First-principles data

When substitutional Zn on the Ge site (Zn_Ge) in rutile GeO₂ (charge -1, spin 1/2, about D2h symmetry, nucleus: Ge with 6 O at 1.84 to 1.93 Å, 2.87 Å from the atom with the most spin, mean of 2 alike) is calculated with HSE06 (remark: the isotropic part lacks core polarization), the isotropic ⁷³Ge hyperfine coupling a is 12.6 MHz and the axial ⁷³Ge hyperfine coupling b (A∥ = a + 2b) is -0.13 MHz.
When a substitutional Co atom (Co_Ge) in diamond-cubic Ge (at the measured lattice, charge -1, spin 1, about C3v symmetry, nucleus: Ge with 4 Ge at 2.44 to 2.46 Å, 3.99 Å from the atom with the most spin, mean of 3 alike) is calculated with r2SCAN on HSE06 geometries (remark: sensitive to the k-mesh; the isotropic part lacks core polarization), the isotropic ⁷³Ge hyperfine coupling a is -1.52 MHz and the axial ⁷³Ge hyperfine coupling b (A∥ = a + 2b) is 0.33 MHz.
When a complex of substitutional Ga on the Si site and H in an interstitial position (Ga_Si–Hᵢ) in zinc-blende Si₀.₅Ge₀.₅ (F4̄3m, #216) (an ordered alloy, charge -1, spin 1/2, about Cs symmetry, nucleus: Ge with 4 Si at 2.39 to 2.40 Å, 5.81 Å from the atom with the most spin) is calculated with HSE06 (remark: this charge is never the stable one; probably depends on the cell's size; the isotropic part lacks core polarization), the isotropic ⁷³Ge hyperfine coupling a is -18.3 MHz and the axial ⁷³Ge hyperfine coupling b (A∥ = a + 2b) is -0.21 MHz.